Simulation summary

Q: What does r²SCAN + SOC give for holes in Mg2SnGeN4 [Pmn21]?
A: The highest power factor over relaxation time (300 K) is 26 ×10¹⁰ W/(m K² s), the highest power factor over relaxation time (600 K) is 49 ×10¹⁰ W/(m K² s) and the highest power factor over relaxation time (900 K) is 59 ×10¹⁰ W/(m K² s).

Task: estimate the r²SCAN + SOC result for holes in trigonal Ga₅La₃O₁₄Pd [P321] (remark: The holes are so heavy that they may hop rather than move in bands, which the calculation assumes).
Answer: highest power factor over relaxation time (300 K) 12 ×10¹⁰ W/(m K² s), highest power factor over relaxation time (600 K) 15 ×10¹⁰ W/(m K² s) and highest power factor over relaxation time (900 K) 16 ×10¹⁰ W/(m K² s)

Q: What does r²SCAN + SOC give for electrons in BaSr2As2 [P-3m1]?
A: The highest power factor over relaxation time (300 K) is 11 ×10¹⁰ W/(m K² s), the highest power factor over relaxation time (600 K) is 30 ×10¹⁰ W/(m K² s) and the highest power factor over relaxation time (900 K) is 45 ×10¹⁰ W/(m K² s).

Q: What does r²SCAN + SOC give for electrons in orthorhombic InLaO₃ [Pnma]?
A: The highest power factor over relaxation time (300 K) is 2.9 ×10¹⁰ W/(m K² s), the highest power factor over relaxation time (600 K) is 7.9 ×10¹⁰ W/(m K² s) and the highest power factor over relaxation time (900 K) is 14 ×10¹⁰ W/(m K² s).